DFT results

ZnTeO4 [P2/c, No. 13] was studied in DFT-HSE06, where its theoretical smallest direct band-gap energy Eg,dir equals 3.03 eV.